1. Sr₈N₄O in F4̄3m, #216, (001) surface, 10.8 Å thick layer: r²SCAN workfunction 2.66 eV
2. CaPdAgSi2, (100) film, about 10 Å thick: PBEsol workfunction 4.17 eV
3. zirconium vanadium selenide (Zr₂VSe₆), bromine on the selenium site in a sheet, 1/24 substitution: EV93 workfunction 5.09 eV
4. Ta5W4Ru, (110) film, about 9 Å thick, with Cu for the outermost Ru: HSEsol workfunction 4.93 eV